First-principles data

| Formula | Symmetry | System | Method | Result |
|---|---|---|---|---|
| TaSbO4 | Pnna | (010) surface | r2SCAN | ionization energy 5.6 eV |
| orthorhombic ThSnGe (thorium tin germanide) | #63 | - | r²SCAN+rVV10 | formation energy -0.7 eV atom⁻¹ |